1. m-Hf₀.₅Zr₀.₅O₂ (111) slab in vacuum (P21/c, 6 cation layers), alternating Hf and Zr layers, bare, 2 La and 1 V_O per 49 Å² cell with La substituted for Hf, dopants in the outermost cation layer: r²SCAN on r²SCAN+rVV10 geometries (remark: the same calculation in r2SCAN+rVV10 missed its lab check) ΔE_seg referenced to the film's central layers (negative if exothermic) -1.597 eV per La
2. GaAs(110) surface without adsorbates, reaction AsH3(g) → AsH2* + H* (dissociative adsorption; AsH2 goes to the Ga atom and H to the Sb atom) at two bonded surface atoms (bare Ga and bare Sb), surface cell area 1.35 nm²: HSE06-D3(BJ)//r²SCAN+rVV10 (remark: not checked against measurements) E_ads before reaction (negative = bound) -0.85 eV, energy change on going from the separated reactants to the product -0.24 eV, reaction energy ΔE, separated reactants → product, at the most favorable site found -0.79 eV